{"compound": "CsCaAs", "space_group": "P4/nmm", "method": "hybrid DFT (HSE06)", "calculated Eg^dir [eV]": 2.401}
{"compound": "Cu2ZnBr4", "space_group": "P-42m", "system": "at 4.5 GPa", "method": "PBEsol+D3(BJ)-ATM", "remark": "without LO-TO splitting", "highest optical phonon frequency at Γ [1/cm]": 244}
{"compound": "Pb3CdSe2Te2", "space_group": "R-3m", "method": "HSE03", "calculated Eg^dir [eV]": 1.074, "direction-averaged hole mass mh (harmonic mean) [m0]": 0.330}
{"compound": "Al2PSb", "space_group": "P3m1", "system": "+3% (0001) biaxial strain, out-of-plane dimension fixed", "method": "DFT (r2SCAN)", "remark": "without LO-TO splitting", "highest optical phonon frequency at Γ [1/cm]": 397}
{"compound": "PtNi3S6", "space_group": "R3", "method": "DFT (r2SCAN)", "frequency of the lowest Γ-point optical mode (negative values denote imaginary frequencies) [1/cm]": 137.1}
{"compound": "K2H2S", "space_group": "C2/c", "method": "PET-MAD-S 1.6 (machine-learned potential)", "volume per atom [Å^3/atom]": 20.8}
{"compound": "Hf6O", "space_group": "P-31m", "method": "hybrid DFT (HSE06)", "electronic density of states near the Fermi level (within about 0.2 eV) [states/eV per atom]": 0.372}
{"compound": "BaCaSb", "space_group": "P4/nmm", "method": "PET-OMat-S (machine-learned potential)", "elastic tensor component C44 [GPa]": 12.42, "ν (Hill average)": 0.272}